Calculated properties

Within r2SCAN+rVV10, a shorted capacitor of wurtzite Zn0.67Mg0.33O (0001) between Zr(0001) electrodes (8 cation planes thick, ordered alloy with zigzag chains of the rarer cation, hcp Zr strained to fit the film, single domain, at the interface that the polarization points toward) (remark: not checked against measurements; an interface reacted; the film reconstructed here) is found to have a height of the first electrode layer above the film's outermost cations of 2.33 Å, an out-of-plane buckling of the electrode's atomic layer adjacent to the film of 0.44 Å, a net Bader charge on the half of the electrode adjacent to the interface of 18.29 e/nm², an average net Bader charge of the outermost O in the film of -1.49 e and a height of the film's outermost O atom relative to its last cation plane of 3.75 Å.

Within r2SCAN+rVV10//rev-vdW-DF2, Al(N(CH3)3) on the Al/Ru-terminated RuAl(110) surface (remark: the same calculation in rev-vdW-DF2 missed its lab check; the slab's lower magnetic state isn't used) is found to have a formation energy ΔE_f with respect to solid aluminum and gaseous CH4, NH3 and H2 of 0.62 eV.

MoP [P-6m2] (WC-type structure, in shear on (0001) along [1-100], other stresses relaxed) was studied in r2SCAN, where its volume strain ε_V under 1.4% applied shear strain equals 0.0 %, its volume strain ε_V under 3.5% applied shear strain equals 0.1 %, its volume strain ε_V under 7% applied shear strain equals 0.4 %, its volume strain ε_V under 10.5% applied shear strain equals 1.0 %, its volume strain ε_V under 14% applied shear strain equals 1.7 % and its volume strain ε_V under 17.5% applied shear strain equals 2.6 %.

Within r2SCAN+rVV10, the etch step (*O)SiF3 + *Si-F → *O-*Si + SiF4(g) (SiF4 leaving, with a neighbour's F; once the site has reacted with 2 HF) on a-SiO2 with 4.1 F atoms/nm² (at the Si atom initially coordinated to three F at 1.56, 1.57 and 1.57 Å and one O at 1.60 Å, breaking the 1.60 Å bond, 1.45 nm² supercell) (remark: this method missed its lab check on desorption; one patch of a glass that a learned potential made; one site of one small amorphous model; the surface is metastable, as it has a lower form) is found to have an energy of reaction to form the isolated products of 2.62 eV and a desorption energy E_des of the volatile product of 0.47 eV.

Within HSE06 on r2SCAN geometries, an O atom (bonded to 3 In and 1 Zn; 3.31 Å from the defect) at an O vacancy (charge +2; the missing O was bonded to 2 In, 1 Ga and 1 Zn; nearest metals Ga at 2.1 Å, Zn at 2.4 Å, In at 2.4 Å, In at 2.7 Å and Ga at 3.0 Å) in amorphous multicomponent oxide with In, Ga and Zn cations in a mole ratio of 2:1:2 (remark: such values missed their lab check; a learned potential made the glass; includes a lasting rearrangement of the glass; the sign means little, as η is near 1) is found to have a C_Q(¹⁷O) of 1.62 MHz.

The reaction Pd(NMe2)* + Cl* + HNMe2(g) → Pd(NMe2)2* + HCl(g) at a top Pd atom (originally bonded to 4 Cl) on (110)-oriented α-PdCl2 (surface unit cell of 1.55 nm²) was studied in rev-vdW-DF2//r2SCAN+rVV10 (remark: not checked against measurements), where its reaction energy of the ligand's uptake equals 0.14 eV.

GaMe3 adsorbed on bare anatase TiO2(001) (undissociated, 0.78 molecules/nm²) was studied in r2SCAN+rVV10 (remark: not checked against measurements; partly dissociated, with a bond stretched by over 18%; the real surface's reconstruction is left out; the surface is metastable, as it has a lower form; a bond of the surface opens), where its E_ad (negative values indicate attraction to the surface) equals -1.78 eV.

Within rev-vdW-DF2, the band of the Si-N stretch of NH2 bonded to Si (the higher in wavenumber of 2 such; 2 modes per cell) at the reacting site after the step N-H* + Hf(NMe2)4 → N-Hf(NMe2)3* + HNMe2 on NH2/NH-terminated β-Si3N4(0001) (6.0 NH2 nm⁻², 6.0 NH nm⁻²) (1.5 nm² supercell) (remark: the product may have lower forms) is found to have a d_avg of the bonds involved in the stretching mode of 1.727 Å.

Al(Sn)–F(O) in tetragonal rutile stannic oxide (charge +1, spin 1/2, about Cs symmetry, nucleus: Sn with 6 O at 2.03 to 2.24 Å, 2.24 Å from the atom with the most spin) was studied in DD-PBE0 on HSE06 geometries (remark: the isotropic part lacks core polarization), where its ¹¹⁹Sn isotropic hyperfine parameter equals 89.3 MHz and its anisotropic ¹¹⁹Sn hyperfine coupling constant b (A∥ = a + 2b) equals 5.68 MHz.

Within optB86b-vdW, a bilayer of MoSiGeN4 (N-Ge-N-Mo-N-Si-N from the bottom) on WSi2N4 in AbBcBbA CbBaBbC stacking (stacking listed bottom to top, anions in uppercase, layers strained to a common in-plane lattice constant) (remark: not checked against measurements) is found to have a ΔE relative to AbBcBbA BaAcAaB stacking of 35.26 meV per unit cell, a spacing of the atomic planes bounding the van der Waals gap of 3.039 Å, an electrostatic potential difference (vacuum above minus vacuum below) of 540.6 mV, a rigid-layer shear mode frequency of 9.3 cm-1 and an out-of-plane rigid-layer mode frequency of 26.9 cm-1.

Within PBEsol on HSE06 geometries, a Cd(Si) center in zincblende SiGe (an ordered alloy, charge -1, spin 1/2, about Cs symmetry, nucleus: Si with 4 Ge at 2.39 to 2.41 Å, 6.2 Å from the atom with the most spin, mean of 2 alike) (remark: sensitive to the k-mesh) is found to have a N↑ − N↓ in the atom's Voronoi cell of 0.025 electrons.

Within PBEsol on r2SCAN geometries, an Re atom inserted into amorphous WSi2 (largest interstitial voids as initial sites, relaxed, arithmetic mean over sites) (remark: not checked against measurements; a learned potential made the glass) is found to have a solution energy relative to bulk Re of -0.62 eV.

One impact of a neutral 15 eV Ar atom on bare (0001) face of Ru (projectile launched perpendicular to the surface, aimed to miss top-layer ruthenium by 0.77 Å and ruthenium 2.0 Å deep by 1.30 Å, 0 K substrate, depths taken from the highest host atom, negative above it) was studied in r2SCAN molecular dynamics (remark: one trajectory, not a mean), where its nearest-neighbor distance d_NN of the projectile at 1.3 fs equals 4.11 Å, its nearest-neighbor distance d_NN of the projectile at 8.9 fs equals 3.48 Å, its nearest-neighbor distance d_NN of the projectile at 16.6 fs equals 2.85 Å, its nearest-neighbor distance d_NN of the projectile at 24.3 fs equals 2.23 Å, its nearest-neighbor distance d_NN of the projectile at 35.2 fs equals 1.66 Å and its nearest-neighbor distance d_NN of the projectile at 52.2 fs equals 2.20 Å.

Within r2SCAN, an O vacancy near the interface of nitrided SiO2 on 4H-SiC(11-20) (0.6 Å into the amorphous SiO2 from interface 1, at a site bonded to 2 Si, Fermi level at the VBM of 4H-SiC, against O2 molecules) (remark: one site in one model; not checked against measurements) is found to have a ΔE_f, charge state +2 of 6.30 eV, a ΔE_f, charge state +1 of 6.17 eV, a ΔE_f, charge state 0 of 6.03 eV and a ΔE_f, charge state -1 of 10.27 eV.

Dissolved Ir in W2C [P-31m] (rich limits set by the pure elements or spontaneous vacancies, ignoring other compounds) was studied in optB86b-vdW on r2SCAN geometries (remark: the same calculation in r2SCAN missed its lab check), where its equilibrium activation energy Q for diffusion via W vacancies in the W-rich limit, measured from its lowest-energy site equals 4.12 eV and its equilibrium activation energy for diffusion by the W vacancy mechanism, relative to its most stable site (C-rich limit) equals 4.04 eV.

Within rev-vdW-DF2, the H adatom on Cl-precovered, Al-terminated Al3Ti(110) (10.0 Cl/nm²) (1.4 nm² surface supercell) (remark: the surface itself rearranges; an adsorbed state may be short-lived; the layer has a lower arrangement that the search missed; may include a further rebuilding of the surface) is found to have a net charge of the adsorbed species by Bader analysis of -0.84 e, a work-function difference between the surface with and without the adsorbate of 0.02 eV and an upper end of the adsorbate's harmonic vibrational spectrum of 1530 cm-1.

Within PBEsol, a single indium adatom at a close-packed step of Ta(110) (remark: the same calculation in r2SCAN+rVV10 missed its lab check on metal adatoms) is found to have a step-foot adsorption energy, E_ads = E(slab+atom) − E(slab) − E(atom) of -3.850 eV.

An O atom (of a hydroxyl; neighbours Zn at 2.04 Å (which has 4 O), In at 2.19 Å (5 O), In at 2.48 Å (6 O); H at 0.981 Å; 0.98 Å from the defect) at interstitial H (charge -1; as a hydroxyl; nearest metals Zn at 2.6 Å, In at 2.7 Å, In at 3.0 Å, In at 3.1 Å and In at 3.1 Å) in amorphous In-Ga-Zn oxide (In:Ga:Zn = 2:1:1) was studied in LAK ΔSCF on r2SCAN geometries (remark: a learned potential made the glass; metals trap two of the electrons, and in HSE06 such forms are almost never as stable as charge +1; includes a lasting rearrangement of the glass; without the cell's charged background, about 0.2 eV higher per unit of positive charge), where its XPS chemical shift ΔE_b of the O 1s level relative to its mean in the defect-free film equals 1.55 eV.

Within TASK, an O vacancy with added N near the interface of orthorhombic HfO2(100) on amorphous SiO2 (in orthorhombic HfO2, 0.3 Å from interface 1) (remark: one site in one model; a metastable level in HSE06; the same calculation in HSE06 missed its lab check) is found to have a thermodynamic transition level (0/-1) with respect to the valence band maximum of orthorhombic HfO2 of 1.43 eV.

Within rev-vdW-DF2, Ge adsorbed on free-standing single-layer h-BN (remark: such values missed their lab check) is found to have a double donor level (+2/+1) above E_v of -1.87 eV, a Fermi-level position of the +2/+1 charge-state transition, with the vacuum level as zero of -7.85 eV, a donor level (+1/0) above E_v of 0.58 eV, a Fermi-level position of the +1/0 charge-state transition, with the vacuum level as zero of -5.39 eV, an acceptor level (0/-1) above E_v of 4.18 eV and a Fermi-level position of the 0/-1 charge-state transition, with the vacuum level as zero of -1.80 eV.

An Ag(Ge) center in rutile germania was studied in DD-RSH-CAM (remark: this charge state isn't settled), where its closest silver–oxygen distance, charge state +1 equals 1.94 Å, its Ag off-site displacement, q = +1 equals 0.00 Å, its closest silver–oxygen distance, charge state 0 equals 1.94 Å, its Ag off-site displacement, q = 0 equals 0.00 Å, its closest silver–oxygen distance, charge state -1 equals 2.04 Å and its Ag off-site displacement, q = -1 equals 0.00 Å.

Within r2SCAN on r2SCAN+rVV10 geometries, the reaction Si-O + HCl → Si-Cl + H-O of one molecule with one Si-O bond in Hf2Si2O5N2 in non-crystalline form (at one Si–O–Si linkage of 176°, 1.61 Å breaking bond selected for a low-energy saddle point, target Si bonded to 3 O and 1 N, leaving O to 2 Si) (remark: barely checked against measurements; a learned potential made the glass; probably about 0.2 eV too low, to judge by coupled cluster on molecules; the search is unsure in glasses with a metal; includes the molecule's move from another atom, where it may react more easily; the attacked bond doesn't fully break; a higher saddle may lie on the way) is found to have an activation energy relative to the molecule's lowest-energy state next to the bond of 0.79 eV.

Y(Zr)–V(O) in HZO (HfZrO4) [Pc] (O position, neighbour shell 1 Hf + 2 Zr averaging 2.11 Å, spin moment 0 μB at q = +1, 1 μB at q = 0) was studied in r2SCAN (remark: the host also self-traps holes; such barriers missed their lab check, and real ones can be far lower), where its classical hole capture barrier at charge 0 from the configuration coordinate diagram equals 1.08 eV and its Marcus activation energy for hole capture by the defect in charge state 0 equals 0.87 eV.

the reaction SiH2I2* → SiH2I* + I* on Si-terminated IrSi(011) (axes b < a < c) precovered with 8.9 Cl per nm² (1.57 nm² cell) was studied in RPBE//rev-vdW-DF2 (remark: DFT didn't follow the whole path), where its reverse E_a relative to isolated adsorbed products equals 1.59 eV.

the reaction PtF6* → PtF5* + F* on Si-terminated PtSi(011) (axes b < a < c) precovered with 5.1 F per nm² (1.58 nm² surface supercell) was studied in optB88-vdW//rev-vdW-DF2 (remark: the same calculation in rev-vdW-DF2 missed its lab check on clean surfaces' barriers; the barrier may be too high, as the path starts above the reactants' lowest state; the surface itself rearranges; the layer rearranges into a higher form than its reference, and a lower one may exist; a lower path, on which other bonds change too, may exist; further bonds break past the saddle), where its ΔE_TS relative to the clean surface (gas-phase reference for both) equals 2.64 eV.

Within transition-state theory on RPBE with r2SCAN+rVV10's prefactor, a single tantalum adatom at a close-packed step of Ir(100) (remark: the same calculation in r2SCAN+rVV10 missed its lab check on barriers) is found to have a k_edge per path for hopping along the step foot (T = 25 °C) of 0.00012 s⁻¹, a k_edge per path for hopping along the step foot (T = 100 °C) of 0.24 s⁻¹, a k_edge per path for hopping along the step foot (T = 250 °C) of 1400 s⁻¹ and a k_edge per path for hopping along the step foot (T = 400 °C) of 170000 s⁻¹.

4-atom Sn cluster on H-passivated Si(111) with one H per surface Si atom (most stable cluster geometry obtained, surface reaction not included) was studied in r2SCAN+rVV10 (remark: this method missed its lab check; the intact adatom is only metastable; rests on an intact structure that is metastable against reacting with the surface; the flat form isn't level), where its energy per atom to break the cluster up completely into isolated adatoms on the surface equals 1.60 eV and its E_detach (one atom to an isolated adatom) equals 2.61 eV.

Within RPBE on r2SCAN+rVV10 geometries, a (001)-oriented ferroelectric PbZr0.5Ti0.5O3 film (P4mm) sandwiched between short-circuited rhodium-terminated RhAl(001) electrodes (16 cation planes thick, ending in (Zr,Ti)O2 below and PbO above, ordered alloy, CsCl-type RhAl strained to fit the film, abrupt single-domain model, polarized away from the top interface) (remark: not checked against measurements; the electrode is strained by up to 5.2%; a band edge is near the Fermi level in r2SCAN+rVV10, so carriers may spill into the film) is found to have an out-of-plane E-field in the film (negative if depolarizing) of -4.9 MV/cm.

H(i)–H(i) in ferroelectric orthorhombic hafnia (q = -2, point group C1) was studied in r2SCAN, where its d_min(H–Hf) at the defect (96-atom host supercell, 1 k-point) equals 1.898 Å, its average distance of 2 Hf neighbors from the defect's H having the longer nearest-Hf distance, 96-site supercell with one k-point equals 1.967 Å and its total spin magnetic moment equals 0 μ_B.

Within PBEsol on rescaled r2SCAN geometries, the V_Al–B complex in AlMo3 [Pm-3n] (B coordinated by 12 Mo, vacancy formation energy included, referenced to α-rhombohedral B and elemental Al) (remark: not checked against measurements) is found to have a solution energy E_sol excluding zero-point energy of 1.68 eV.

Within ωB97M-V/SMD//B3LYP-D4, the aqueous-phase oxidation of SiH(SiH3)F-SiH3 (a model cluster for silicon) by ClO⁻ at the Si-Si bond (1 M etchant, +3 explicit H2O, multi-step oxidation) (remark: this method missed its lab check) is found to have a relative Gibbs energy of the pre-reactive complex (25 °C, separated reactants as zero) of 19.4 kJ/mol, a Gibbs free energy of the intermediate (adduct) relative to the separated reactants at 25 °C of -5.3 kJ/mol, a Gibbs energy of the second transition state relative to the separated reactants (Si-O forms, Si-Si breaks and O-Cl breaks, 25 °C) of 33.2 kJ/mol and a Gibbs free energy of the product complex relative to the separated reactants at 25 °C of -494.4 kJ/mol.

The ligand transfer O* + SO2Cl2 → O-SO2Cl* + Cl*, which hands Cl to a top Al atom (originally bonded to 3 O) on clean (0001)-oriented α-Al2O3 slab (surface unit cell of 1.37 nm²) was studied in r2SCAN+rVV10 (remark: includes a rearrangement of the surface), where its ΔE_ZPE for the reaction, from isolated reactants to product equals 0.03 eV.